Computed values

Task: estimate the HSE06 + SOC result for GaAs0.75P0.25/Ge0.96875Sn0.03125 on Ge(110) (remark: this method failed a lab check: barrier for electrons).
Answer: CBO (Ge0.96875Sn0.03125 relative to GaAs0.75P0.25) -0.161 eV

Task: estimate the HSE06 + SOC result for the aluminum nitride–In0.0625Al0.75Ga0.1875N heterointerface, coherently strained to (0001)-oriented AlN.
Answer: CBO (In0.0625Al0.75Ga0.1875N relative to AlN) -0.759 eV, calculated energy gap of AlN 5.636 eV and calculated energy gap of In0.0625Al0.75Ga0.1875N 4.446 eV

Task: estimate the HSE06 + SOC result for the Cd0.3125Zn0.6875S–germanium heterointerface, coherently strained to (110)-oriented GaAs (remark: this method failed a lab check: barrier for electrons).
Answer: CBO (Ge relative to Cd0.3125Zn0.6875S) 0.146 eV

Task: estimate the HSE06 + SOC result for the AlSb0.25P0.75–Ga0.4375In0.5625P heterointerface, coherently strained to (001)-oriented GaAs.
Answer: CBO (Ga0.4375In0.5625P relative to AlSb0.25P0.75) 0.221 eV, VBO (AlSb0.25P0.75 relative to Ga0.4375In0.5625P) 0.110 eV, calculated energy gap of AlSb0.25P0.75 1.504 eV and calculated energy gap of Ga0.4375In0.5625P 1.835 eV